Simulation summary

1. [NbO(C6H5O2)(OH)2(H2O)] in water, octahedral, singlet, ligand bound by 1 phenolic O and 1 phenolic OH, protonated at coordinated phenolic O; ligand, in any protonation state: catecholate: B3LYP-D4/C-PCM with 12 explicit outer waters mean bond length from Nb to the ligand's phenolic O 2.035 Å, mean bond length from Nb to the ligand's phenolic OH 2.388 Å, average Nb–O(oxo) bond length 1.757 Å, Nb–O(H) bond length (avg.) 1.938 Å, ⟨r(Nb–OH2)⟩ 2.250 Å, total number of HBs donated to the outer solvating waters 5